[rev-vdW-DF2] reaction Hf(N(CH3)2)* → Hf* + N(CH3)2* on Si-terminated HfSi(210) (axes b < c < a) (remark: this method puts whole depositions too far uphill): reaction energy E_rxn, non-interacting separate adsorbates = 1.07 eV
[r²SCAN on HSE06 geometries] α-quartz silica (P3₂21), substitutional boron impurity at the silicon site, charge +1, spin 1, about C2 symmetry, nucleus: O with 1 B at 1.47 Å and 1 Si at 1.69 Å, with the most spin, mean of 2 alike (remark: a lower, rearranged state exists; HSE06, which gave the structure, may spread the hole too far): ¹⁷O quadrupole coupling constant = 8.31 MHz, Voronoi atomic spin population ρ = 0.494 electrons
[RPBE] Ni (Fm-3m), Sn on Ni's site (remark: this method missed its lab check): formation energy relative to the unstrained crystal at -1.5% hydrostatic volume strain = 155 meV, formation energy relative to the unstrained crystal at +1.5% hydrostatic volume strain = -148 meV, change in defect formation energy at -2% biaxial strain in the (111) plane = 305 meV, change in defect formation energy at +2% biaxial strain in the (111) plane = -274 meV, ΔE^f (σ ∥ [100], ε = -1%) = 29 meV, ΔE^f (σ ∥ [100], ε = +1%) = -29 meV
[r²SCAN-D4//ωB97X-D3(BJ)] gas-phase dissociative electron attachment e⁻ + AlH(OMe) → AlH + OCH3⁻ (remark: not checked against measurements): thermodynamic energy threshold E_thr at 0 K = 2.17 eV
[RPBE ΔSCF on r²SCAN+rVV10 geometries] bare cubic TaN(100), distorted, O atom (bonded to C; one of 2 alike) of intact adsorbed Mo(CO)6, coverage 0.65 per nm² (remark: its lab check passed, but had no case like this; the thin slab distorts; the surface is metastable, as it has a lower form; the slab is probably too thin, so it may be 0.4 eV off; a charge-transfer final state, so the main line may lie higher): O 1s BE (vs. EF, one-point calibration to experiment) = 532.83 eV
[r²SCAN+rVV10] Ruddlesden-Popper-type Ba₃Ti₂O₇, stress-free, space group Fmm2, the ideal Ruddlesden-Popper cell's axes a ≤ b (remark: not checked against measurements): average cation–anion–cation bond angle between linked octahedra = 175.1 deg, maximum absolute deviation of the lattice angles α, β, γ from 90° = 0.1 deg
[r²SCAN+rVV10] a free-standing (011) film of 8 cation layers cut from monoclinic (P21/c) HfO2, with 1 × (O replaced by 2 Cl) on each face per 37 Å² cell (remark: not checked against measurements): eff. coordination no., cation layer 1 from the surface, avg. of both faces = 5.7, eff. coordination no., cation layer 2 from the surface, avg. of both faces = 6.4, eff. coordination no., cation layer 3 from the surface, avg. of both faces = 6.8, eff. coordination no., cation layer 4 from the surface, avg. of both faces = 6.7
[DD-PBE0] O vacancy holding one H in amorphous In-Zn oxide (In:Zn = 1:2), site mean, EF set to the CBM, μ values = ½E(O₂) and ½E(H₂) (remark: a learned potential made the glass; not checked against measurements; some of its traps are shallow in r2SCAN, and may ionise in a larger cell): energy required to form the defect in charge state -1 = 4.25 eV
[harmonic transition-state theory on RPBE//rev-vdW-DF2] reaction Hf(N(CH3)2)2(NH)* + H* → Hf(N(CH3)2)(NH)* + HN(CH3)2* on Hf/N-terminated HfN(100) (remark: the program warned about an electronic state; the saddle is only one stage's, and another may be higher; DFT didn't follow the whole path): log10 of the forward rate constant in s⁻¹ at 200 °C, per site at unit coverages = -7.3, log10 of the forward rate constant in s⁻¹ at 300 °C, per site at unit coverages = -3.5, log10 of the forward rate constant in s⁻¹ at 400 °C, per site at unit coverages = -0.7, log10(k_rev/s⁻¹) at 300 °C, per site at unit coverages = 4.3
[harmonic transition-state theory on r²SCAN+rVV10//rev-vdW-DF2] reaction Al(iPr-amd)(C2H5)2* → Al(iPr-amd)(C2H5)* + C2H5* on Al-terminated θ-CuAl2(001), iPr-amd: N,N'-diisopropylacetamidinate (remark: the same calculation in rev-vdW-DF2 missed its lab check on barriers): 200 °C forward rate constant, log10(k/s⁻¹) = 4.8, 300 °C forward rate constant, log10(k/s⁻¹) = 6.2, 400 °C forward rate constant, log10(k/s⁻¹) = 7.1, log10(k_rev/s⁻¹) at 300 °C, per site at unit coverages = 1.6, log10 of the reaction probability per gas-surface collision at 300 °C = -6.3
[r2SCAN] amorphous multicomponent oxide with In, Ga and Zn cations in a mole ratio of 1:3:6, O atom (neighbours Ga at 1.82 Å (which has 4 O), Zn at 1.95 Å (4 O), Zn at 1.99 Å (4 O); 2.77 Å from the defect) at an O vacancy (charge +2; the missing O was bonded to 1 In, 2 Ga and 1 Zn; nearest metals Zn at 2.3 Å, In at 2.6 Å, Ga at 2.8 Å, Ga at 2.9 Å and Ga at 3.1 Å) (remark: not checked against measurements; a learned potential made the glass; without the cell's charged background, about 0.2 eV higher per unit of positive charge; with the core hole its sign may differ): initial-state O 1s core-level binding energy shift relative to the O average in the defect-free film = 0.14 eV, O 1s binding energy shift without final-state effects, relative to the same atom in the absence of the defect = -0.50 eV
[HSEsol] wurtzite ZnO (P63mc), Bi on Zn's site, in its lowest form at each charge (remark: not checked against measurements): relaxation volume at charge +3, Fermi level at the top of the valence band = 22.2 Å3, Ω_rel for q = +3 with EF at the conduction-band minimum = 29.2 Å3, linear strain dependence of the formation energy under in-plane biaxial tension on (001), defect charge +3, Fermi level pinned at the valence band edge = -316 meV/%, strain derivative of the defect formation energy under uniaxial tension along [100], charge state +3, Fermi level at the VBM = -87 meV/%
[ωB97M-V/SMD//B3LYP-D4] first transition state in the aqueous cleavage of the Si-C bond of SiF3-CH3 (a cluster model of a low-k organosilicate) by acid hydrolysis with H3O⁺, 6 further explicit waters, etchant at 1 mol/L, associative path; at this point: Si-O forms and H transfer: Wiberg bond index of the Si–C bond to the leaving group = 0.81, IAO charge on the central Si atom = 1.93 e, IAO-derived partial atomic charge on the C being displaced = -0.94 e, Wiberg bond order of the Si–O bond being formed = 0.39
[PBEsol + Boltzmann transport] LuRh₃B₂ (P6/mmm) (remark: the same calculation in r2SCAN missed its lab check; the mean free path is too short for Boltzmann transport to be reliable): phonon-limited electron mean free path at 295 K along the a axis, calculated as ρλ divided by the phonon-limited resistivity = 4.03 nm, electron mean free path λ along c at 295 K, from the ρλ product and the phonon-limited resistivity = 4.21 nm, electron mean free path along [100], weighted by contribution to the current, at 295 K = 5.09 nm, c-axis electron mean free path at 295 K (current-weighted average) = 5.38 nm
[ωB97M-V//ωB97X-D3(BJ)] the gas-phase dissociative ionization e⁻ + TaCl5(NMe3) → TaCl5 + NMe3⁺ + 2 e⁻ (remark: not checked against measurements): thermodynamic energy threshold E_thr at 0 K = 8.84 eV
[PBE0-D3(BJ)//ωB97X-D3(BJ)] gaseous SbBr2, name: antimony dibromide (remark: not checked against measurements; a ground state's spin is unsure): electron affinity E(optimized neutral) − E(optimized anion) = 1.97 eV, anion vertical detachment energy = 3.45 eV